Simulation summary

[r²SCAN] Cu2NaF6 (#15): formation energy = -2.03 eV/atom
[HSEsol] Na4SI2 (#164): formation energy = -1.20 eV/atom
[r²SCAN] SrNi(CN)2 (I41/amd): formation energy = -0.15 eV/atom
[r2SCAN+D3] Zr3LiI6 (#2): formation energy = -1.01 eV/atom
[GGA-PBE] RbTmS2 (R-3m): formation energy = -1.86 eV/atom
[r²SCAN] ThLi2O3 (#71): formation energy = -2.89 eV/atom
[GGA-PBE] Mo2Ti3Ba2O9 (#123), treated as non-magnetic: formation energy = -2.62 eV/atom
[r²SCAN] NH4I phase IV: formation energy = -0.48 eV/atom [expt.: NH4I (Fm-3m): formation enthalpy -48.43 kcal/mol (298 K)]
[r²SCAN] potassium digermanate (K2Ge2O5) (#1): formation energy = -1.84 eV/atom
[HSEsol] MgInGaTe4 (I-4): formation energy = -0.59 eV/atom
[r²SCAN] Fe4As3P2S3 (#1): formation energy = -0.33 eV/atom
[r²SCAN] Ni2LiSbO6 (#146): formation energy = -1.43 eV/atom
[r²SCAN] MnCoSr3O7 (#107): formation energy = -2.41 eV/atom
[GGA-PBE] Be2(BO3)F (R-3c): formation energy = -2.80 eV/atom
[r2SCAN+rVV10] ScTl2NaBr6 (#225): formation energy = -1.50 eV/atom
[r²SCAN] NaSiH2 (#164): formation energy = -0.07 eV/atom
[GGA-PBE] Ga5As3Te3 (#1): formation energy = -0.32 eV/atom
[r²SCAN] Na2MnTeO6 (P-31c): formation energy = -1.76 eV/atom
[r²SCAN] Fe2LiNaS4 (#4): formation energy = -0.92 eV/atom
[HSE] cubic calcium hexafluorozirconate: formation energy = -4.03 eV/atom
[r2SCAN+rVV10] zinc telluride (ZnTe) (#223): formation energy = -0.34 eV/atom [expt.: ZnTe (zincblende (B3), F-43m): formation enthalpy -120 kJ/mol (298 K)]
[r²SCAN] beta-HgS (F-43m): formation energy = -0.21 eV/atom [expt.: formation enthalpy -54 kJ/mol (black, cubic, 298 K)]
[r²SCAN] Fe2InCrSe6 (P21/m): formation energy = -0.51 eV/atom
[GGA-PBE] Heusler SnMnRh2: formation energy = -0.40 eV/atom